{"compound": "adsorbed CHC on Rh(211)", "method": "RPBE//rev-vdW-DF2", "remark": "the same calculation in rev-vdW-DF2 missed its lab check", "formation energy with CH4(g) and H2(g) as reference states [eV]": 2.28}
{"compound": "single F-for-O substitution in an amorphous oxide with cation composition In:Ga:Zn = 3:1:2", "system": "at an O site originally bonded to Zn at 1.94 Å, Ga at 1.95 Å, Zn at 2.06 Å, In at 2.24 Å, Fermi level at the conduction band minimum, against ½F2 and ½O2", "method": "HSE06", "remark": "a learned potential made the glass; not checked against measurements; one site in one model; may include the glass's own relaxation; in a larger cell the conduction band may take its electrons; includes a lasting rearrangement of the glass", "charged-state formation energy (q = -1) [eV]": 2.28}
{"compound": "CCN adsorbate on the silicon-terminated (112) face of tetragonal-phase WSi2", "method": "RPBE//rev-vdW-DF2", "remark": "the same calculation in rev-vdW-DF2 missed its lab check", "formation energy relative to CH4(g), NH3(g) and H2(g) [eV]": 4.27}
{"compound": "single N-for-O substitution in an amorphous oxide with cation composition In:Ga:Zn = 3:2:1", "system": "at an O site originally bonded to Ga at 1.87 Å, Zn at 2.04 Å, Zn at 2.09 Å, In at 2.10 Å, Fermi level at the conduction band minimum, against ½N2 and ½O2", "method": "HSE06 (relaxed in HSE06)", "remark": "a learned potential made the glass; not checked against measurements, and a related check on crystals missed; one site in one model", "charged-state formation energy (q = 0) [eV]": 5.11, "charged-state formation energy (q = -1) [eV]": 3.90}
{"compound": "+2 charged peroxide defect (self-trapped holes) in amorphous indium gallium zinc oxide (In:Ga:Zn = 5:1:3)", "system": "on atoms within a few Å of an O site at the top of the valence band, originally bonded to Zn at 1.89 Å, In at 2.07 Å, In at 2.24 Å, In at 2.24 Å, Fermi level at the conduction band minimum, against the perfect film", "method": "HSE06", "remark": "a learned potential made the glass; not checked against measurements, and a related check on crystals missed; one site in one model", "charged-state formation energy (q = +2) [eV]": 2.55}
{"compound": "Cl interstitial in low-density amorphous InGaZnO4 (5.53 g/cm³)", "system": "mean over sites, Fermi level at the conduction band minimum, against ½Cl2", "method": "HSE06", "remark": "a learned potential made the glass; not checked against measurements", "charged-state formation energy (q = -1) [eV]": -1.06}
{"compound": "CH3CH2C adsorbed on Si-terminated C54-TiSi2(111)", "method": "RPBE//rev-vdW-DF2", "remark": "the same calculation in rev-vdW-DF2 missed its lab check", "formation energy with CH4(g) and H2(g) as reference states [eV]": 3.41}
{"compound": "AlHBr on the mixed aluminum/scandium-terminated Al3Sc (111) surface", "method": "optB88-vdW//rev-vdW-DF2", "remark": "the same calculation in rev-vdW-DF2 missed its lab check", "formation energy relative to Al(s) and HBr(g) [eV]": -2.13}